{"formula": "LaInSe2", "sg": "Amm2, #38", "case": "negative charge carriers (e⁻)", "xc": "r2SCAN + spin-orbit coupling", "remark": "The undoped crystal's own electrons and holes change the coefficient by 10 μV/K or more up to 10¹⁸ per cm³ at 300 K, up to 10¹⁹ at 600 K and up to 10²⁰ at 900 K, and the second set's often at heavier doping and lower temperature too. Those values, of which some even have their sign reversed, hang on the gap, and on giving electrons and holes the same relaxation time. r2SCAN usually makes a gap too narrow. HSE06 gives these bands a gap of 0.32 eV", "thermopower at 900 K for a doping level of 1e+18 cm⁻³ [μV K⁻¹]": 55, "thermopower at 900 K for a doping level of 1e+19 cm⁻³ [μV K⁻¹]": 14, "thermopower at 900 K for a doping level of 1e+20 cm⁻³ [μV K⁻¹]": -192, "thermopower at 900 K for a doping level of 1e+21 cm⁻³ [μV K⁻¹]": -101}
{"formula": "Ba5Ta2O9(O2)", "sg": "C2/c, #15", "case": "negative charge carriers (e⁻)", "xc": "r2SCAN + spin-orbit coupling", "thermopower at 900 K for a doping level of 1e+18 cm⁻³ [μV K⁻¹]": -714, "thermopower at 900 K for a doping level of 1e+19 cm⁻³ [μV K⁻¹]": -516, "thermopower at 900 K for a doping level of 1e+20 cm⁻³ [μV K⁻¹]": -318, "thermopower at 900 K for a doping level of 1e+21 cm⁻³ [μV K⁻¹]": -131}
{"formula": "BaAgAuSe2", "sg": "Cmme, #67", "case": "free holes", "xc": "HSE06 + spin-orbit coupling", "thermopower at 900 K for a doping level of 1e+18 cm⁻³ [μV K⁻¹]": 527, "thermopower at 900 K for a doping level of 1e+19 cm⁻³ [μV K⁻¹]": 332, "thermopower at 900 K for a doping level of 1e+20 cm⁻³ [μV K⁻¹]": 153}
{"formula": "ZrSnTe4", "sg": "Cmc21", "case": "electrons", "xc": "r2SCAN + spin-orbit coupling", "remark": "The undoped crystal's own electrons and holes change the coefficient by 10 μV/K or more up to 10¹⁹ per cm³ at 600 K and up to 10²⁰ at 900 K, and the second set's often at heavier doping and lower temperature too. Those values, of which some even have their sign reversed, hang on the gap, and on giving electrons and holes the same relaxation time. r2SCAN usually makes a gap too narrow. HSE06 gives these bands a gap of 0.50 eV", "thermopower at 900 K for a doping level of 1e+18 cm⁻³ [μV K⁻¹]": 15, "thermopower at 900 K for a doping level of 1e+19 cm⁻³ [μV K⁻¹]": -61, "thermopower at 900 K for a doping level of 1e+20 cm⁻³ [μV K⁻¹]": -231, "thermopower at 900 K for a doping level of 1e+21 cm⁻³ [μV K⁻¹]": -95}